Simulation summary

We ran binary-encounter-Bethe (BEB) theory on Hartree-Fock orbitals with an ωB97M-V threshold on gaseous InCl2 (name: indium dichloride) (remark: not checked against measurements) and found that its total electron ionization cross section at 70 eV is 10.1 Å², its total electron ionization cross section at 100 eV is 9.73 Å², its total electron ionization cross section at 200 eV is 7.75 Å², its total electron ionization cross section at 500 eV is 4.63 Å² and its total electron ionization cross section at 1000 eV is 2.84 Å².
We ran binary-encounter-Bethe (BEB) theory on Hartree-Fock orbitals with an ωB97M-V threshold on gaseous SCl (name: sulfur monochloride) (remark: not checked against measurements) and found that its total electron ionization cross section at 70 eV is 6.54 Å², its total electron ionization cross section at 100 eV is 6.21 Å², its total electron ionization cross section at 200 eV is 4.73 Å², its total electron ionization cross section at 500 eV is 2.68 Å² and its total electron ionization cross section at 1000 eV is 1.60 Å².